According to r²SCAN, amorphous 67ZnO–25MgO–8GeO2 (mol%) (remark: a learned potential made the glass) has a static dielectric constant of 11.5. According to r²SCAN, a-Si0.53Al0.19Y0.18Zr0.1O1.365N0.3 (remark: a learned potential made the glass) has a static dielectric constant of 8.93. At the r²SCAN level, amorphous 52ZnO–30SiO2–18WO3 (mol%) (remark: a learned potential made the glass) shows a static dielectric constant of 8.68. At the r²SCAN level, a-Si43C32N25 (ρ = 2.767 g/cm³) (remark: a learned potential made the glass) shows a static dielectric constant of 12.1. At the r²SCAN level, amorphous Ga27Ge18Se55 (remark: a learned potential made the glass) shows a static dielectric constant of 14.6. At the r²SCAN level, amorphous Ta50Nb25Ti25 oxide (remark: a learned potential made the glass) shows a static dielectric constant of 21.8. According to r²SCAN, a-Hf0.63Al0.37O0.726N0.726 (remark: a learned potential made the glass) has a static dielectric constant of 18.9. At the r²SCAN level, amorphous 81HfO2–13.1Sc2O3–6Al2O3 (mol%) (remark: a learned potential made the glass) shows a static dielectric constant of 17.9.